Simulation summary

Crystal  Space group  Case  Method  Remark  Result  observed
cubic spinel ZnV₂O₄  -  -  PBE  -  largest atomic magnetic moment 1.35 μB; μ0M 0.00 T; magnetic energy difference ΔE = E_other − EFM (lowest-energy other order) -65 meV per magnetic atom  ordered moment 0.8 μB (for V)
K₃CrF₆  P2₁/c  -  r²SCAN+U  the magnetic order is undecided  magnetization M 0.30 μB/atom  -
SmGaSb2  C2221  compare: mixture  RPBE against the same mixture  -  RPBE formation energy with respect to the mixture of competing phases 65 meV atom⁻¹  -
TiTaOs₂  P4/mmm  -  PBE  -  E_hull (compound itself excluded from the hull) 2 meV atom⁻¹  -
CoCrO(AsO₄)  C2/c  -  HSE06  -  calculated smallest direct gap 3.93 eV; density ρ 4.78 g/cm3  -
VSCl₃  P2/c  -  r²SCAN+U+rVV10  -  calculated E_gap 1.06 eV  -
layered perovskite Rb₂NiF₄  -  -  r2SCAN  -  E_f -2.71 eV atom⁻¹  -
Ag₂HgTiF₆  P-31m  -  r²SCAN+U  -  calculated smallest direct gap 0.56 eV  -
Os₉Cu  P-3m1  -  PBE  -  average volume per atom 14.1 A^3/atom  -
CoVO₄  Cmcm  -  r²SCAN+U+rVV10  -  density ρ 4.59 g/cm3; E_hull (compound itself excluded from the hull) 40 meV atom⁻¹  -
magnesium hydroxide fluoride (Mg(OH)F)  P2₁/m  -  vdW-DF3-opt2  -  layer exfoliation energy 33.3 meV/Å²  -
Na₆CuF₈  P-6m2  -  r2SCAN  -  average volume per atom 12.5 A^3/atom  -